First-principles data

1. Sr2CaPbS4 (P2/m): r²SCAN+rVV10 enthalpy of formation -2.02 eV per atom